Simulation summary

formula; symmetry; functional; Debye temperature from elastic constants [K]
Rb5AgAs2; R-3m; DFT-PBEsol; 131.7
La5Ag4; C2/m; DFT-PBEsol; 146.2